DFT results

PET-MAD-S 1.6 (machine-learned potential) gives Cs3HBr2 (P-6m2) an E_f of -1.46 eV/atom. PBEsol gives CdHg4SeTe4 (I-4) an E_f of -0.19 eV/atom.